Simulation summary

r2SCAN predicts that orthorhombic Sc₅Hf₅Si₆ [Amm2] has a net spin moment of 0.0 Bohr magnetons per atom. r2SCAN predicts that AgCrSe2 [R3m] has a particle flatness (Wulff model) of 1. HSE06+D3 predicts that tetragonal In₂SnSe [I4̄2d] has a calculated Eg (direct) of 0.30 eV, a calculated band gap with SOC of 0.21 eV, a density ρ of 5.62 g/cm^3 and an energy relative to the most stable decomposition products of 91 meV/atom. PBEsol gives tetragonal La₃Si [P4₂/n] a compression modulus of 46 GPa. r2SCAN predicts that KAlTe2 [I4/mcm] (remark: no self-trapped carrier was found) has a hole self-trapping energy of 0.00 eV. In experiments on LaPO4 (P21/c), the band gap is 8.7 eV. GW (G0W0 from r2SCAN) gives LaPO4 [P21/c] (start: r²SCAN) a calculated bandgap of 9.1 eV. r2SCAN predicts that tetragonal V₂Al₃ [P4/m] has a cell volume per atom of 14 Å^3/atom. r2SCAN gives tetragonal MnCoAl₅ [P4/mmm] a transport spin polarization (negative if minority spins dominate) of 32 %, a lowest Drude plasma frequency in any crystal direction of 4.96 eV, a max. eigenvalue of the ωp tensor of 5.21 eV, a resistivity scaling figure of merit ρ0 × λ of 14.2 10⁻¹⁶ Ω m², a best-axis resistivity scaling figure of merit ρ0 × λ of 13.4 10⁻¹⁶ Ω m² and a resistivity times electron mean free path along the axis where the product is largest of 16.1 10⁻¹⁶ Ω m². r2SCAN+U predicts that TlFe(BO3)2 [R-3] has a calculated Eg (direct) of 2.43 eV. r2SCAN+rVV10 gives the (100) face of orthorhombic Hg₂CdSeS₂ [Cmc2₁] an electron affinity χ from a semilocal functional of 4.96 eV and an ionisation energy I at the semilocal level of 5.21 eV. r2SCAN gives monoclinic Zr₈C₄O₃ [C2/m] a net spin moment of 0.0 Bohr magnetons per atom. r2SCAN predicts that the (001) face of monoclinic Nd₂HgO₄ [C2/m] has a specific surface energy of 0.6 J/m2. LDA predicts that rhombohedral Ti₃ON [R3c] has a cell volume per atom of 11 Å^3/atom. r2SCAN predicts that the (201) face of monoclinic Sr₈Fe₃N₈ [C2/m] has a WF of 2.1 eV. HSEsol gives triclinic Sr₈CaHg₇S₁₆ [P1̄] a cell volume per atom of 26 Å^3/atom. r2SCAN predicts that tetragonal ZrPd₂ [I4/mmm] has a density ρ of 9.80 g/cm^3, an energy relative to the most stable decomposition products of 12 meV/atom, a crystal binding energy relative to isolated atoms of 5.42 eV/atom and an electronic density of states at the Fermi level N(EF) of 0.58 per eV per atom. r2SCAN predicts that ZrV2 [P63/mmc] has a net spin moment of 0.3 Bohr magnetons per atom. r2SCAN+rVV10 predicts that La2PdI2 [R-3m] has a cell volume per atom of 35 Å^3/atom. RPBE predicts that the (103) surface of LaMg5Zn2 [Immm] has a DFT (RPBE) adsorption energy for H* of -0.36 eV. the study of a defect (r2SCAN+rVV10, against HSE06's band edges) gives the boron interstitial in trigonal Cd₅TeSe₄ [P3m1] a defect formation enthalpy at mid-gap EF under the growth conditions most favourable to the defect of 4.07 eV and an interstitial E_f at EF = Eg/2 (elemental chemical potential) of 4.07 eV. r2SCAN+rVV10 predicts that the (110) face of tetragonal NaAlSe₂ [I4/mcm] (remark: about 2.1 eV more on a face of like energy) has an electron affinity χ from a semilocal functional of 1.29 eV and an ionisation energy I at the semilocal level of 4.30 eV. r2SCAN predicts that the (011) face of monoclinic HfZrO [P2₁/c] (remark: on (011), next to Hf and Zr) has a r2SCAN activation energy for dissociation of adsorbed N₂ of 0.20 eV and a dissociative chemisorption energy of N₂ with fragments on neighbouring sites at the r²SCAN level of -4.86 eV. r2SCAN gives tetragonal DyCu₄Ga₈ [I4/mmm] an E_form of -0.2 eV/atom. r2SCAN gives the (111) surface of LiPd2Sn [Fm-3m] a specific surface energy of 1.0 J/m2. r2SCAN gives Ba3CaRu2O9 [P63/mmc] a largest atomic magnetic moment of 1.41 μ_B and a Js of 0.00 T. G0W0 with spin-orbit coupling predicts that GeSi7 [P-43m] has a calculated bandgap of 1.1 eV. RPBE predicts that the (011̄2) face of trigonal FeCo₅ [P3̄m1] has a DFT (RPBE) adsorption energy for N* of -0.46 eV. a calculation of effective masses (r2SCAN on HSE06's structure, without spin-orbit coupling) gives trigonal SrCu₂SiS₄ [P3₁21] an energy separation between the CBM and the opposite-spin conduction band edge of 0.00 eV, a splitting between the lowest and next conduction bands at the conduction band minimum of 0.05 eV, a minimum energy spacing between the highest and second-highest valence bands near the band edge of 0.00 eV, a hole effective mass in the lightest direction of 1.16 m0, an effective hole mass mh* along the direction of largest mass of 8.10 m0 and a depth of the highest opposite-spin valence state below the valence band maximum of 0.00 eV. r2SCAN gives an isolated Zr impurity in C40 TaSi₂ [P6₄22] a dissolution energy of zirconium of -1.46 eV, a solution enthalpy ΔH_sol of Zr at the solid solubility limit of 0.52 eV and a relaxation volume of the Zr solute of 5.5 Å^3. r2SCAN+rVV10 gives the (011̄1) face of trigonal CaZrNi₂As₂ [P3̄m1] (NSP calculation) a specific surface energy of 1.5 J/m2. HSE06 gives monoclinic Na₂B₂Se₇ [C2/c] a calculated bandgap of 2.5 eV. band alignment (HSE06, as a correction to r2SCAN+rVV10) predicts that the (010) face of monoclinic Zn₃TeSe₂ [Cc] has a HSE06 minimum band offset relative to rutile TiO₂ of -2.35 eV, a VBO relative to rutile TiO₂ (HSE06, positive for a VBM below that of the rutile) of -2.35 eV and a HSE06 conduction band offset at the most stable surface relative to rutile TiO₂ of 1.31 eV.